First-principles data

Calculations on In2GaAlSb2As2 [P-4m2] (4 + 4 superlattice) with PBEsol yield an energy of formation of -0.16 eV/atom. With PBE, we obtain for ordered PbS0.25Se0.25Te0.5 [#6] a mean distance from Pb to its 6 nearest neighbours of 3.211 Å. Calculations on a sheet of Sb2SeTe2 (two layers, parallel, Te over Sb) with PBE+D3(BJ) yield a calculated band gap of 0.39 eV. Calculations on a two-dimensional crystal of ordered AlSe0.5S0.5 (bilayer, one layer rotated by 180°, Se directly above S) with PW91 (remark: doubtful) yield an electron affinity of 4.17 eV. Calculations on a two-dimensional crystal of GST-124 (bilayer, parallel stacking, Te above subsurface Te) with LDA (remark: doubtful) yield a work function of 4.23 eV. With PBEsol, we obtain for Co2FeNi [#123] a calculated band gap of 0.00 eV. Calculations on ordered NiPdSi0.5Ge1.5 [#6] (SL with (m, n) = (2, 2)) with WC (remark: doubtful: it includes the strain energy of another functional's geometry) yield an energy of formation of -0.44 eV/atom. With PBE+D3(BJ), we obtain for a two-dimensional crystal of ordered In0.5Ga0.5S (2L, parallel, top-layer S over bottom-layer In) a binding energy of the two layers of 0.291 J/m².